CoNiSi4 (space group R-3m), -1.6% biaxial strain in the (0001) plane
functional: PBEsol
D(E) averaged from about 0.4 eV below to about 0.4 eV above E$_{F}$: 0.190 states/eV per atom
ΔE vs. the undeformed cell: 8.041 meV atom⁻¹
average in-plane stress (σ$_{xx}$ + σ$_{yy}$)/2 (tensile > 0): -6.225 GPa

Pt$_{2}$Se$_{6}$V (space group #12)
functional: r²SCAN+rVV10
volume per atom: 21.0 A^3/atom

HgMgSeTe (space group #156)
functional: PET-MAD-S 1.6 (machine-learned potential)
elastic constant C$_{44}$: 9.28 GPa
Poisson's ratio (Hill): 0.368
longitudinal wave speed c$_{L}$ in a polycrystal: 3.132 km/s
aggregate shear-wave velocity V$_{S}$: 1.431 km/s
Debye temperature from elastic wave velocities: 152.0 K

As$_{3}$PPb$_{6}$ (space group #166)
functional: PBEsol
volume per atom: 32.2 A^3/atom

SnSi5C6 (space group P3m1), -1.5% uniaxial strain along [0001]
functional: GFN1-xTB (tight binding)
ΔE vs. the undeformed cell: 3.288 meV atom⁻¹
uniaxial normal stress (compression negative): -6.103 GPa

Ge$_{2}$O$_{6}$SnTi (space group #123)
functional: HSE06
theoretical band gap: 2.77 eV

InO$_{4}$ScZn (space group #160)
functional: PBEsol+U
CBM effective mass: 0.34 m0

Fe$_{2}$MnNi$_{5}$Pd$_{4}$ (space group #25)
functional: PBEsol
heat of formation: -0.08 eV per atom